First-principles data

| Crystal | Space group | Method | Result |
|---|---|---|---|
| TlSn2SbO8 | Cmmm | DFT-r2SCAN | electron density-of-states effective mass 0.18 m_0; effective density of states in the conduction band at 300 K 1.9e+18 per cm³; energy difference between the first and second conduction bands 4.00 eV; hole effective mass 1.3 m_0; DOS effective mass m*_DOS (holes) 3.9 m_0; valence band effective density of states Nv at 300 K 1.9e+20 per cm³ |
| tetragonal NaTlCdF₆ | P4₂nm, No. 102 | DFT-r2SCAN | electron density-of-states effective mass 0.58 m_0; effective density of states in the conduction band at 300 K 1.1e+19 per cm³; energy difference between the first and second conduction bands 0.94 eV; hole effective mass 3.1 m_0; DOS effective mass m*_DOS (holes) 12 m_0; valence band effective density of states Nv at 300 K 9.9e+20 per cm³ |
| trigonal K₃LuV₂O₈ | P3̄m1, No. 164 | DFT-r2SCAN | electron density-of-states effective mass 2.9 m_0; effective density of states in the conduction band at 300 K 1.3e+20 per cm³; energy difference between the first and second conduction bands 0.00 eV; hole effective mass 4.5 m_0; DOS effective mass m*_DOS (holes) 11 m_0; valence band effective density of states Nv at 300 K 9.5e+20 per cm³ |
| orthorhombic U₃O₈ (uranium(V,VI) oxide) | Ama2, No. 40 | r2SCAN+U | electron density-of-states effective mass 31 m_0; effective density of states in the conduction band at 300 K 4.3e+21 per cm³; splitting between the lowest CB and the next like-spin CB 0.00 eV; separation between the spin-up and spin-down conduction band minima 0.02 eV; DOS effective mass m*_DOS (holes) 22 m_0; valence band effective density of states Nv at 300 K 2.6e+21 per cm³ |
| AgTcF5 | C2/c | DFT-r2SCAN | electron density-of-states effective mass 5.4 m_0; effective density of states in the conduction band at 300 K 3.1e+20 per cm³; splitting between the lowest CB and the next like-spin CB 0.33 eV; hole effective mass 5.9 m_0; DOS effective mass m*_DOS (holes) 8.7 m_0; valence band effective density of states Nv at 300 K 6.4e+20 per cm³ |
| monoclinic Li₂BaGeSeS₃ | Cm, No. 8 | DFT-r2SCAN | electron density-of-states effective mass 0.45 m_0; effective density of states in the conduction band at 300 K 7.5e+18 per cm³; energy difference between the first and second conduction bands 2.09 eV; hole effective mass 1.0 m_0; DOS effective mass m*_DOS (holes) 1.0 m_0; valence band effective density of states Nv at 300 K 2.7e+19 per cm³ |
| triclinic C₂₄H₂₂Cu₂I₂N₄ | P1̄, No. 2 | r2SCAN+rVV10 | electron density-of-states effective mass 3.5 m_0; effective density of states in the conduction band at 300 K 1.6e+20 per cm³; energy difference between the first and second conduction bands 0.05 eV; hole effective mass 20 m_0; DOS effective mass m*_DOS (holes) 14 m_0; valence band effective density of states Nv at 300 K 1.3e+21 per cm³ |
| tetragonal Ba₂Lu₂O₅ | P4/mmm, No. 123 | DFT-r2SCAN | electron density-of-states effective mass 0.70 m_0; effective density of states in the conduction band at 300 K 1.5e+19 per cm³; energy difference between the first and second conduction bands 2.85 eV; hole effective mass 1.8 m_0; DOS effective mass m*_DOS (holes) 6.8 m_0; valence band effective density of states Nv at 300 K 4.4e+20 per cm³ |
| monoclinic Li₂Sc₂NpS₆ | C2/m, No. 12 | DFT-r2SCAN | electron density-of-states effective mass 6.5 m_0; effective density of states in the conduction band at 300 K 4.1e+20 per cm³; splitting between the lowest CB and the next like-spin CB 0.02 eV; hole effective mass 10 m_0; DOS effective mass m*_DOS (holes) 10 m_0; valence band effective density of states Nv at 300 K 8.3e+20 per cm³ |
| trigonal TlCdTeCl | P3m1, No. 156 | r2SCAN+rVV10 | electron density-of-states effective mass 0.32 m_0; effective density of states in the conduction band at 300 K 4.6e+18 per cm³; energy difference between the first and second conduction bands 2.04 eV; hole effective mass 1.1 m_0; DOS effective mass m*_DOS (holes) 2.6 m_0; valence band effective density of states Nv at 300 K 1e+20 per cm³ |
| triclinic MgMn₂(PO₄)₂F₂ | P1, No. 1 | r2SCAN+U | electron density-of-states effective mass 7.0 m_0; effective density of states in the conduction band at 300 K 4.7e+20 per cm³; splitting between the lowest CB and the next like-spin CB 0.06 eV; separation between the spin-up and spin-down conduction band minima 2.04 eV; hole effective mass 5.0 m_0; DOS effective mass m*_DOS (holes) 6.1 m_0 |
| Cr3Al | Fm-3m | DFT-r2SCAN | electron density-of-states effective mass 1.6 m_0; effective density of states in the conduction band at 300 K 5e+19 per cm³; splitting between the lowest CB and the next like-spin CB 0.08 eV; separation between the spin-up and spin-down conduction band minima 0.19 eV; hole effective mass 0.39 m_0; DOS effective mass m*_DOS (holes) 0.89 m_0 |